Computed values

We ran r2SCAN+rVV10 on the ligand transfer F* + AlCl(CH3)2 → CH3* + AlFCl(CH3), which hands CH3 to a top Hf atom (originally bonded to 5 F and 3 O; already with 2 CH3 in place of as many F) on F-covered monoclinic HfO2(-111), 18.3 F atoms/nm² (1.31 nm² cell) (remark: the starting surface has a lower form; the surface is metastable, as it has a lower form) and found that its Bader charge of the reacting Hf atom at the transition state is 2.54 e, its Bader charge of the reacting F atom at the transition state is -0.86 e, its Bader charge of the reacting Al atom at the transition state is 2.44 e and its Bader charge of the reacting C atom at the transition state is -0.59 e.